Computed values

- Mg3BN3 (space group P4/mmm), +1.2% uniaxial strain along [001]: DD-r2SCANH calculated bandgap energy 2.06 eV
- VHf2S3Se3 (space group P3m1), on the lattice of VPt2S3Se3: rVV10+SOC magnetization M 0.12 μB/atom
- Na2AgBr3 (space group No. 71): HISS+SOC calculated min. direct gap 4.612 eV
- L10 AuCu (space group P4/mmm), +1% uniaxial strain along [110]: r2SCAN DOS near EF (about ±0.2 eV) 0.289 states/eV per atom, average band velocity magnitude at EF 10.01 10⁵ m/s, elastic strain energy 0.363 meV per atom, σ (uniaxial, tension positive) 0.728 GPa
- Ca2Co2CSi (space group C2/m): N12 calculated bandgap energy 0.00 eV
- Ta6O (space group C2/m): r2SCAN+SOC average volume per atom 16.3 Å³/atom
- Sn6SiO8 (space group F-43m), at 10 GPa: PBEsol lowest zone-center optical phonon frequency (negative if imaginary) -97.96 cm⁻¹
- MgGa2Zn2 (space group No. 139): PBEsol average volume per atom 17.3 Å³/atom
- Li2TlAsS4 (space group I-42m): OFR2 heat of formation -0.71 eV/atom
- LaGaOSe2 (space group No. 39): r2SCAN calculated bandgap energy 1.48 eV
- PbMnBr2I2 (space group C2/m), on the lattice of PbCdBr2I2: MACE-MPA-0+D3(BJ) (machine-learned potential) lowest zone-center optical phonon frequency (negative if imaginary) 39.82 cm⁻¹
- Ca3Zn5O8 (space group P3m1): PBEsol CBM effective mass 0.26 m₀
- Tl3SO4F (space group No. 215), in the unit cell of Cs3SO4F: PBEsol (remark: without LO-TO splitting) top zone-centre optical mode 966 cm⁻¹
- Y2NBi (space group No. 129), +1% biaxial strain parallel to (110): r2SCAN+SOC DOS near EF (about ±0.2 eV) 0.067 states/eV per atom, elastic strain energy 2.621 meV per atom, ⟨σ∥⟩ (tension positive) 1.750 GPa
- YLuV2O8 (space group I-4m2): r2SCAN+D3(BJ)-ATM heat of formation -3.29 eV/atom
- CoNiIr4 (space group No. 123): MACE-MPA-0 (machine-learned potential) Hill-averaged shear modulus GH 159.0 GPa, VRH-averaged elastic modulus E 406.3 GPa, C11 583.0 GPa, C12 160.9 GPa, C13 224.5 GPa, C33 385.4 GPa
- MgZn2F6 (space group No. 162), at 4 gigapascals: PBEsol+D3(BJ) average volume per atom 10.6 Å³/atom
- SrCr2Sb2 (space group P-3m1): HSE06 lowest zone-center optical phonon frequency (negative if imaginary) 68.45 cm⁻¹
- LaBiO2Cl2 (space group No. 99): DD-r2SCANH calculated bandgap energy 4.14 eV
- Mg3NP (space group Pm-3m): r2SCAN+SOC average volume per atom 14.3 Å³/atom
- InGeTe2 (space group No. 166): r2SCAN+SOC average volume per atom 28.4 Å³/atom
- MgZrNi2 (space group No. 71): HISS average volume per atom 14.9 Å³/atom
- CsPbSbBr6 (space group No. 149): HSE06 calculated bandgap energy 3.50 eV
- AlSiS3 (space group No. 12): rVV10 average volume per atom 21.0 Å³/atom
- CaIrMnSi2 (space group No. 119): r2SCAN cell parameter a 3.988 Å, lattice parameter c 10.38 Å, mass per unit volume 6.905 g/cm³, nearest-neighbor distance averaged over all atoms 2.544 Å
- TaNbW2Mo8 (space group No. 2), +1.2% biaxial strain parallel to (100): HSE06 calculated bandgap energy 0.00 eV
- LaAgOSe (space group P4/nmm): PBEsol CBM effective mass 0.24 m₀
- MgCd2S3 (space group P-3m1), -1.5% biaxial strain in the (0001) plane: PBEsol elastic strain energy 4.236 meV per atom, ⟨σ∥⟩ (tension positive) -2.249 GPa
- SrCa3Te3S (space group No. 38): PET-MAD-S 1.6 (machine-learned potential) aggregate shear-wave velocity VS 2.555 km/s, θD from elastic constants 267.8 K
- Ca2AlF8 (space group No. 12): r2SCAN heat of formation -3.65 eV/atom
- ScZrTaO6 (space group P42nm), -1.2% biaxial strain in the (001) plane: r2SCAN+rVV10 average volume per atom 11.9 Å³/atom
- TiPd2In (space group No. 123): PET-OMAD-S (machine-learned potential) average volume per atom 16.4 Å³/atom